Within r2SCAN ΔSCF on HSE06 geometries, a Si atom (bonded to 4 Si at 2.34 to 2.37 Å; 4.4 Å from the defect's centre; 2.4 Å into the Si from the interface) at P on Si's site with added H (charge 0; 3.2 Å into the Si from the interface) in a stack of SiO2 on (001)-oriented Si (remark: atoms' shifts narrowly missed their lab check; one small model of the interface; the frozen core made Si's shifts 12% too large in test molecules) is found to have a Si 2p CLS vs. the same atom with the defect absent of -0.02 eV. A Si atom (bonded to 2 O at 1.64 to 1.67 Å, 1 N at 1.79 Å and 1 Ga at 2.48 Å; 1.4 Å from the defect's centre; 1.1 Å into the amorphous SiO2 from the interface at the N face (000-1) of GaN) at an O vacancy (charge 0; 1.7 Å into the amorphous SiO2 from the interface at the N face (000-1) of GaN) in a stack of SiO2 on the polar planes of GaN was studied in r2SCAN ΔSCF on HSE06 geometries (remark: atoms' shifts narrowly missed their lab check; one small model of the interface; the frozen core made Si's shifts 12% too large in test molecules), where its ΔEB(Si 2p) referenced to the average line position inside the a-SiO2 layer without the defect equals -1.09 eV. Within HSE06 ΔSCF, a Si atom (bonded to 3 O at 1.62 to 1.64 Å and 1 Si at 2.41 Å; 1.3 Å from the defect's centre; 2.6 Å into the amorphous SiO2 from the interface) at an O vacancy (charge 0; 3.4 Å into the amorphous SiO2 from the interface) in a stack of SiO2/Si0.75Ge0.25(110) strained to Si (remark: atoms' shifts narrowly missed their lab check; one small model of the interface; the frozen core made Si's shifts 12% too large in test molecules) is found to have a Si 2p CLS vs. the same atom with the defect absent of -0.54 eV. Within HSE06 ΔSCF, a Si atom (bonded to 4 N at 1.69 to 1.90 Å; 3.3 Å from the defect's centre; 1.4 Å into the amorphous Si3N4 from the interface) at an N vacancy (charge +1; 1.2 Å into the amorphous Si3N4 from the interface) in a stack of Si3N4 on (111)-oriented Si (remark: atoms' shifts narrowly missed their lab check; one small model of the interface; atoms move off their sites; the frozen core made Si's shifts 12% too large in test molecules; includes this model's interface dipole) is found to have a Si 2p binding energy shift with respect to the average in the interior of defect-free silicon of 3.44 eV. An added Si atom (bonded to 4 O at 1.61 to 1.66 Å; 1.9 Å into the amorphous HfO2 from the SiO2/HfO2 interface nearest the channel's lower face) at Si on Hf's site (charge 0; 1.9 Å into the amorphous HfO2 from the SiO2/HfO2 interface nearest the channel's lower face) in a stack of HfO2/SiO2 (IL)/Si(001) was studied in r2SCAN ΔSCF on HSE06 geometries (remark: atoms' shifts narrowly missed their lab check; one small model of the interface; includes a wider rearrangement of the stack; the frozen core made Si's shifts 12% too large in test molecules; includes this model's interface dipole), where its Si 2p binding energy shift with respect to the average in the interior of defect-free silicon equals 3.62 eV. A Si atom (bonded to 4 O at 1.58 to 1.62 Å; 3.8 Å from the defect's centre; 3.3 Å into the amorphous SiO2 from the other interface) at interstitial C (charge +2; 3.9 Å into the amorphous SiO2 from the interface) in a stack of SiO2/4H-SiC(11-20) was studied in PBEsol ΔSCF on HSE06 geometries (remark: atoms' shifts narrowly missed their lab check; one small model of the interface; includes a wider rearrangement of the stack; not converged with the cell's size; the frozen core made Si's shifts 12% too large in test molecules), where its Si 2p CLS vs. the same atom with the defect absent equals 0.16 eV, its initial-state term of ΔEB(Si 2p) relative to the same atom in the defect-free model equals 0.16 eV and its core-hole screening contribution to the Si 2p shift with respect to the same atom in the absence of the defect equals 0.00 eV. A vacancy of O next to interstitial H in Si2N2O (Cmc21) (charge +1, atom: Si with 3 N at 1.69 Å and 1 H at 1.70 Å, 1.7 Å from the defect) was studied in r2SCAN ΔSCF (remark: such values missed their lab check; the H fills the vacancy; the frozen core may make Si's shifts 10 to 20% too large), where its Si 2p binding energy shift with respect to the pristine bulk equals 0.81 eV, its Si 2p BE shift due to initial-state effects, relative to the perfect lattice equals 1.18 eV and its final-state contribution to the Si 2p core-level shift relative to the perfect crystal equals -0.37 eV. Within PBEsol ΔSCF on HSE06 geometries, a Si atom (bonded to 1 H at 1.49 Å, 2 Si at 2.35 to 2.36 Å and 1 Ge at 2.40 Å; bonded to the added H; 1.5 Å into the Si0.75Ge0.25 from the Si0.75Ge0.25/SiO2 interface at the channel's upper face) at a Si vacancy with added H (charge 0; spin moment 1 μB; 2.7 Å into the Si0.75Ge0.25 from the Si0.75Ge0.25/SiO2 interface at the channel's upper face) in a stack of HfO2/SiO2 gate stack on Si0.75Ge0.25(001) biaxially strained to Si (remark: atoms' shifts narrowly missed their lab check; one small model of the interface; the alloy is an ordered stand-in; the mean of any spin-split line; the frozen core made Si's shifts 12% too large in test molecules) is found to have a Si 2p CLS vs. the same atom with the defect absent of -0.12 eV.